Relaxed structures from a DFT study of an ordered monolayer of the carboxylic acid C12H25NO2 (R-COOH → RCOO* + ½ H2, R = 11-aminoundecyl) on bare NiAl(110)

They can include metastable forms, forms that only their symmetry keeps from distorting, and reference structures, such as a clean host or a free molecule. Many lattices were held, and may come from another functional. Learned potentials proposed many of the starting structures, and made any amorphous part.

A slab (8 Al, 12 C, 24 H, 1 N, 8 Ni and 2 O atoms), relaxed in rev-vdW-DF2 with the first 8 atoms held:
55
Lattice="5.7149 0 0 0 4.0411 0 0 0 42" pbc="T T F"
Al 1.429 0 1
Al 4.286 0 1
Ni 0 2.021 1
Ni 2.857 2.021 1
Ni 0 0 3.021
Ni 2.857 0 3.021
Al 1.429 2.021 3.021
Al 4.286 2.021 3.021
Al 1.436 0.001 5.01
Al 4.278 0.002 5.019
Ni 2.855 2.019 5.045
Ni 0.002 2.021 5.094
Ni 0.012 0 6.853
Ni 2.844 0.005 6.908
Al 4.269 2.034 7.326
Al 1.444 2.032 7.382
O 4.573 1.93 9.199
O 1.115 1.914 9.264
C 5.682 1.787 9.819
H 3.918 0.107 11.108
C 5.634 1.408 11.279
H 0.691 0.631 11.432
H 3.522 1.751 11.58
C 4.256 0.943 11.749
H 0.267 2.28 11.867
H 2.467 3.335 13.042
C 4.242 0.518 13.217
H 4.952 3.724 13.373
H 2.154 0.95 13.577
C 2.852 0.099 13.7
H 4.614 1.348 13.851
H 1.001 2.506 14.964
C 2.819 3.665 15.152
H 3.497 2.798 15.273
H 0.746 0.119 15.529
C 1.417 3.286 15.633
H 3.228 0.418 15.808
H 5.259 1.65 16.882
C 1.377 2.785 17.077
H 2.036 1.902 17.179
H 5.024 3.308 17.445
C 5.684 2.425 17.551
H 1.802 3.557 17.747
H 3.791 0.795 18.784
C 5.631 1.925 18.996
H 0.571 1.039 19.104
H 3.557 2.46 19.347
C 4.213 1.574 19.448
H 0.343 2.702 19.662
C 4.138 1.075 20.886
H 4.795 0.195 21.009
H 2.135 1.47 21.107
N 2.763 0.666 21.217
H 4.536 1.865 21.56
H 2.7 0.376 22.196

A slab (8 Al, 12 C, 24 H, 1 N, 8 Ni and 2 O atoms), relaxed in rev-vdW-DF2 with the first 8 atoms held:
55
Lattice="-2.8575 4.0411 0 -2.8575 -4.0411 0 0 0 42" pbc="T T F"
Ni -2.857 -2.02 1
Al -4.286 0 1
Al -1.429 0 1
Ni -2.857 2.021 1
Al -1.429 -2.021 3.021
Ni -2.857 0 3.021
Ni 0 0 3.021
Al -1.429 2.021 3.021
Ni -2.86 -2.014 5.038
Al -4.289 0.007 5.011
Al -1.427 0.005 5.016
Ni -2.855 2.025 5.136
Ni -2.853 -3.995 6.894
Ni -2.863 -0.012 6.884
Al -4.277 -1.992 7.388
Al -1.436 -1.984 7.356
O -3.989 1.915 9.226
O -1.729 1.905 9.268
C -2.872 1.735 9.824
H -4.89 0.404 11.12
H -2.357 0.246 11.2
C -2.897 1.214 11.237
C -4.297 1.025 11.815
H -1.961 -2.041 11.853
H -2.271 1.872 11.867
H -0.576 -0.397 13.101
H -3.765 -0.591 13.152
C -4.276 0.391 13.204
C -2.815 -3.838 13.798
H -3.319 -2.853 13.871
H -3.665 1.008 13.892
H -1.973 -1.23 15.067
H -2.309 2.589 15.095
C -2.807 3.577 15.172
C -1.345 -0.647 15.768
H -5.041 0.13 15.868
H -1.837 0.342 15.858
H -3.368 -2.073 17.029
H -3.707 1.717 17.041
C -1.335 -1.332 17.134
C -2.73 -1.505 17.734
H -0.702 -0.753 17.833
H -3.21 -0.511 17.834
H -2.268 -3.205 18.986
H -1.913 1.124 18.979
C -2.729 -2.203 19.094
C -1.275 1.693 19.684
H -2.08 -1.651 19.8
H -4.607 -1.353 19.781
H -0.819 0.01 20.97
H -3.26 0.366 20.953
C -1.302 1.009 21.046
N -2.681 0.957 21.558
H -3.555 -2.446 21.762
H -2.705 0.53 22.486

A slab (8 Al, 12 C, 24 H, 1 N, 8 Ni and 2 O atoms), relaxed in rev-vdW-DF2 with the first 8 atoms held:
55
Lattice="5.7149 0 0 0 4.0411 0 0 0 42" pbc="T T F"
Al 1.429 0 1
Al 4.286 0 1
Ni 0 2.021 1
Ni 2.857 2.021 1
Ni 0 0 3.021
Ni 2.857 0 3.021
Al 1.429 2.021 3.021
Al 4.286 2.021 3.021
Ni 5.712 2.02 5.049
Al 1.421 4.038 5.021
Al 4.294 4.038 5.008
Ni 2.86 2.018 5.095
Ni 2.875 4.036 6.854
Ni 5.697 4.031 6.908
Al 1.412 2.002 7.318
Al 4.301 2.004 7.385
O 1.713 2.101 9.191
O 3.971 2.119 9.268
C 2.82 2.237 9.818
H 1.012 3.854 11.103
C 2.76 2.601 11.281
H 3.514 3.394 11.445
H 0.658 2.203 11.583
C 1.371 3.031 11.749
H 3.127 1.731 11.862
H 5.254 0.603 13.028
C 1.343 3.464 13.213
H 2.03 0.278 13.365
H 4.979 2.983 13.569
C 5.657 3.85 13.69
H 1.734 2.649 13.854
H 3.78 1.428 14.954
C 5.611 0.289 15.14
H 0.561 1.165 15.26
H 3.542 3.809 15.51
C 4.204 0.649 15.619
H 0.316 3.543 15.799
H 2.319 2.266 16.887
C 4.16 1.142 17.065
H 4.816 2.027 17.173
H 2.098 0.604 17.443
C 2.752 1.49 17.55
H 4.592 0.366 17.728
H 0.877 3.119 18.84
C 2.714 1.98 18.997
H 3.371 2.864 19.106
H 0.639 1.45 19.365
C 1.306 2.323 19.482
H 3.152 1.208 19.659
C 1.268 2.782 20.937
H 5.286 3.957 20.891
H 1.979 3.627 21.066
N 5.607 3.098 21.352
H 1.638 1.966 21.583
H 5.575 3.296 22.355

A slab (20 Al, 24 C, 48 H, 2 N, 20 Ni and 4 O atoms), relaxed in rev-vdW-DF2 with the first 20 atoms held:
118
Lattice="2.8575 8.0821 0 -5.7149 4.0411 0 0 0 42" pbc="T T F"
Ni -2.857 2.021 1
Ni 0 2.021 1
Al -4.286 4.041 1
Al -1.429 4.041 1
Al 1.429 4.041 1
Ni -2.857 6.062 1
Ni 0 6.062 1
Al -1.429 8.082 1
Al 1.429 8.082 1
Ni -2.858 10.103 1
Ni 0 0 3.021
Al -1.429 2.021 3.021
Ni -2.857 4.041 3.021
Ni 0 4.041 3.021
Al -4.286 6.062 3.021
Al -1.429 6.062 3.021
Al 1.429 6.062 3.021
Ni -2.857 8.082 3.021
Ni 0 8.082 3.021
Al -1.429 10.103 3.021
Ni -0.007 2.016 5.024
Al -4.299 4.041 5.01
Al -1.424 4.04 5.041
Ni -2.855 6.067 5.03
Al -4.282 8.079 5.002
Al -1.438 8.082 5.042
Al 1.442 8.083 5.017
Ni 0.021 6.057 5.123
Ni -2.861 10.102 5.07
Ni -0.009 10.107 5.123
Ni -2.897 4.049 6.883
Ni 0.052 4.027 6.899
Ni -2.915 8.1 6.931
Ni 0.037 8.082 6.873
Ni -2.858 12.102 6.933
Al -4.297 6.046 7.194
Al -1.467 6.055 7.266
Al -1.384 2.023 7.365
Al -1.445 10.07 7.372
Al 1.427 6.075 7.494
O -1.258 6.043 9.126
O -1.67 2.211 9.244
O -1.06 10.076 9.229
O 0.978 6.231 9.371
C -2.808 2.228 9.829
C -0.213 6.237 9.841
H -1.779 8.2 11.005
H -3.826 4.509 11.085
H -2.593 6.647 11.06
H -2.088 11.227 11.109
C -2.877 2.572 11.294
C -0.455 6.509 11.307
C -1.79 7.232 11.539
H -1.899 2.968 11.61
C -4.03 3.542 11.583
H 0.407 7.071 11.706
H -0.453 5.53 11.827
H -0.184 9.711 11.852
H -4.228 7.75 12.549
H 2.222 8.287 12.693
H -3.324 9.248 12.796
H 0.391 1.615 12.966
C -2.139 7.444 13.011
C -4.288 3.752 13.072
C -3.449 8.218 13.186
C 0.197 0.584 13.32
H -2.225 6.46 13.512
H -1.321 7.979 13.535
H -3.401 4.195 13.566
H -1.584 10.848 13.554
H -0.3 4.581 14.128
H 0.539 9.107 14.302
H 0.611 6.05 14.51
C -3.943 8.261 14.632
H -1.377 2.463 14.71
C -0.256 0.608 14.778
C 0.466 4.995 14.816
C -1.541 1.405 14.996
H -4.083 7.224 14.995
H 2.444 7.649 15.123
H -3.16 8.703 15.279
H -5.164 5.059 15.417
H -2.151 5.261 15.727
H -1.268 9.8 15.866
H -1.277 6.747 16.125
C -0.076 4.947 16.246
H -3.234 3.16 16.356
C -1.401 5.687 16.423
C 0.783 9.414 16.426
H -0.21 3.888 16.545
C -0.53 10.173 16.604
H 0.635 8.354 16.711
H 0.673 5.375 16.942
H -1.317 1.729 17.13
H -4.039 5.757 17.3
H -3.162 10.479 17.373
H -3.286 7.318 17.661
H -5.122 3.818 17.908
C -1.947 5.623 17.851
C -3.331 6.26 17.986
C -1.132 10.059 18.005
C -2.443 10.832 18.134
H -2.007 4.563 18.169
H -1.295 8.99 18.247
H -1.23 6.12 18.533
H -3.258 2.349 18.75
H 0.325 3.519 19.002
H 1.612 8.471 19.345
N 0.411 2.587 19.421
C -3.895 6.193 19.4
N 1.386 7.488 19.538
C -3.095 10.73 19.508
H -3.358 9.676 19.718
H -3.862 5.147 19.759
H -3.241 6.784 20.077
H -2.351 11.029 20.281
H 0.075 2.672 20.384
H 0.956 7.457 20.466

A slab (20 Al, 24 C, 48 H, 2 N, 20 Ni and 4 O atoms), relaxed in rev-vdW-DF2 with the first 20 atoms held:
118
Lattice="-8.5724 8.0821 0 -2.8575 -4.0411 0 0 0 42" pbc="T T F"
Ni -2.857 -2.02 1
Al -4.286 0 1
Al -1.429 0 1
Ni -8.572 2.021 1
Ni -5.715 2.021 1
Ni -2.858 2.021 1
Al -10.001 4.041 1
Al -7.144 4.041 1
Al -4.286 4.041 1
Ni -8.572 6.062 1
Al -4.286 -2.021 3.021
Al -1.429 -2.021 3.021
Ni -5.715 0 3.021
Ni -2.857 0 3.021
Ni 0 0 3.021
Al -7.144 2.021 3.021
Al -4.286 2.021 3.021
Ni -8.572 4.041 3.021
Ni -5.715 4.041 3.021
Al -7.144 6.062 3.021
Ni -2.885 -2.043 5.005
Al -7.122 0.019 5.009
Al -4.291 -0.003 5.028
Al -1.447 -0.019 5.01
Ni -5.675 2.043 4.998
Ni -8.597 2.037 5.116
Al -9.998 4.041 5.09
Al -7.152 4.042 5.074
Ni -8.563 6.044 5.127
Ni -2.86 2.015 5.156
Ni -5.693 0.005 6.929
Ni -2.889 -0.007 6.912
Ni -0.113 0.01 6.935
Ni -5.615 4.072 6.926
Al -7.047 2.027 7.088
Ni -8.554 4.067 7.067
Al -1.514 -2.015 7.157
Al -7.169 6.093 7.336
Al -4.305 2.047 7.448
Al -4.286 -1.994 7.463
O -8.338 3.85 9.023
O -6.962 6.206 9.203
O -4.632 -2.253 9.332
O -4.031 1.79 9.316
C -8.935 2.962 9.701
C -2.907 1.472 9.845
H -7.021 1.294 10.411
H -1.271 -0.641 10.482
H -3.728 -0.149 10.883
C -2.935 0.599 11.072
C -8.484 2.748 11.12
H -5.604 4.616 11.14
C -7.739 1.405 11.246
C -1.608 -0.089 11.379
H -7.817 3.583 11.385
H -0.83 0.672 11.57
H -9.351 2.759 11.798
H -5.776 -0.37 11.936
H -3.289 1.204 11.927
H -8.567 5.861 11.976
H -2.451 -1.83 12.35
C -1.702 -1.045 12.567
C -6.985 1.305 12.572
H -6.18 2.065 12.58
C -6.381 -0.076 12.816
H -4.343 3.222 12.885
C -8.928 6.391 12.879
H -8.194 7.197 13.076
H -7.659 1.561 13.411
H -4.46 -1.952 13.528
H -2.07 -0.503 13.46
H -7.117 4.387 13.508
H -9.611 4.586 13.867
H -4.656 0.533 13.965
C -5.522 -0.148 14.078
C -8.929 5.435 14.07
C -5.019 -1.555 14.398
C -7.534 4.902 14.396
H -3.031 1.816 14.538
H -6.861 5.761 14.589
H -6.102 0.237 14.939
H -5.672 2.926 15.036
H -9.339 5.952 14.959
H -3.122 -3.46 15.094
H -8.154 3.091 15.408
H -3.248 -0.973 15.486
C -4.13 -1.624 15.638
C -7.49 3.958 15.596
C -6.083 3.455 15.918
C -3.657 -3.039 15.967
H -1.683 0.354 16.127
H -5.416 4.324 16.085
H -4.677 -1.213 16.508
H -4.251 1.438 16.547
H -7.906 4.477 16.481
H -10.316 3.152 16.608
H -1.887 -2.437 17.047
H -6.701 1.671 16.973
C -6.022 2.531 17.135
C -2.756 -3.107 17.2
C -4.613 2.012 17.422
H -3.917 2.862 17.546
C -10.822 3.565 17.503
H -8.823 6.939 17.712
H -6.412 3.06 18.027
H -3.314 -2.718 18.073
H -2.958 -0.08 18.132
H -8.828 1.793 18.186
H -9.012 4.206 18.492
H -5.294 0.324 18.593
C -4.533 1.132 18.666
C -9.852 3.512 18.688
N -3.164 0.621 18.85
N -9.281 2.201 19.008
H -7.152 5.588 19.306
H -4.794 1.731 19.554
H -10.356 3.892 19.595
H -3.087 0.136 19.748

A slab (20 Al, 24 C, 48 H, 2 N, 20 Ni and 4 O atoms), relaxed in rev-vdW-DF2 with the first 20 atoms held:
118
Lattice="2.8575 8.0821 0 -5.7149 4.0411 0 0 0 42" pbc="T T F"
Ni -2.857 2.021 1
Ni 0 2.021 1
Al -4.286 4.041 1
Al -1.429 4.041 1
Al 1.429 4.041 1
Ni -2.857 6.062 1
Ni 0 6.062 1
Al -1.429 8.082 1
Al 1.429 8.082 1
Ni -2.858 10.103 1
Ni 0 0 3.021
Al -1.429 2.021 3.021
Ni -2.857 4.041 3.021
Ni 0 4.041 3.021
Al -4.286 6.062 3.021
Al -1.429 6.062 3.021
Al 1.429 6.062 3.021
Ni -2.857 8.082 3.021
Ni 0 8.082 3.021
Al -1.429 10.103 3.021
Ni -2.836 2.028 5.021
Al -1.417 4.058 5.021
Al 1.429 4.053 5.023
Ni -0.017 6.078 5.013
Al -1.446 8.099 5.001
Ni -2.862 10.14 5.036
Al -4.304 4.066 5.059
Al 1.448 8.103 5.067
Ni 0 2.029 5.167
Ni -2.855 6.082 5.159
Ni -2.818 4.058 6.896
Ni 0.001 4.061 6.938
Ni -0.071 8.092 6.883
Ni -2.85 8.159 6.923
Ni 0.006 0.056 7.049
Al 1.393 6.062 7.131
Al -1.404 10.127 7.132
Al -1.46 2.101 7.412
Al -4.25 6.141 7.392
Al -1.391 6.099 7.405
O 2.505 7.831 9.01
O -1.519 1.664 9.244
O -3.953 5.946 9.268
O -1.694 5.989 9.271
C 1.749 8.6 9.678
C -2.821 5.821 9.858
H 0.831 6.099 10.405
H -3.34 3.376 10.653
C 1.23 8.127 11.014
H 0.171 8.436 11.07
H -3.283 10.371 11.108
C 1.373 6.62 11.216
C -2.794 5.386 11.296
C -3.534 4.051 11.507
H -4.62 4.238 11.517
H -1.738 5.29 11.59
H 1.752 8.696 11.81
H 0.418 4.124 11.909
H -3.255 6.172 11.919
H -1.246 9.591 12.306
C 0.838 6.145 12.563
H -3.691 8.387 12.613
H -2.048 3.028 12.689
C 0.961 4.631 12.732
H -0.221 6.448 12.674
C -3.097 3.364 12.803
C -1.121 10.255 13.184
H 1.38 6.651 13.388
H -2.134 10.622 13.433
H 0.064 2.087 13.454
H -3.098 4.094 13.636
H -1.669 7.632 13.912
C 0.448 4.126 14.079
H 0.426 9.047 14.092
H -0.618 4.403 14.196
H -4.046 6.384 14.156
C 0.602 2.618 14.267
C -0.573 9.445 14.358
C -1.48 8.29 14.784
H 0.986 4.649 14.894
H 2.53 8.169 15.023
H -2.467 8.692 15.082
H -0.413 10.118 15.223
H -2.027 5.657 15.495
C 0.097 2.123 15.62
H 0.084 7.06 15.631
H -0.965 2.41 15.744
H -4.411 4.371 15.664
C -5.471 4.656 15.813
C -0.905 7.46 15.931
H 0.649 2.647 16.424
C -1.806 6.305 16.367
H -3.524 10.211 16.618
H -2.779 6.713 16.702
H -0.73 8.116 16.805
H -2.427 3.71 17.105
H -0.242 5.029 17.133
C 2.638 8.21 17.185
H -1.858 10.456 17.168
H 1.577 8.483 17.334
C -2.907 10.745 17.369
C -1.201 5.459 17.487
C -2.114 4.331 17.968
H -5.369 4.701 17.974
H -0.952 6.119 18.34
H -3.725 8.307 18.27
H -3.041 4.76 18.394
H -0.535 2.988 18.578
H 0.227 9.822 18.784
C -3.286 10.257 18.762
N -3.065 8.806 18.875
C -1.452 3.425 19.014
H 1.387 6.528 18.988
N -2.264 2.326 19.54
H -2.644 10.755 19.509
H -3.254 8.486 19.828
H -1.122 4.039 19.872
H -3.076 2.685 20.048
